First-principles data

When monoclinic FeHf2P (space group P2_1/m) is calculated with r2SCAN, the calculated density is 11.39 g/cm³, the energy relative to competing phases is 160 meV atom⁻¹ and the electronic DOS g(EF) is 0.73 per eV per atom.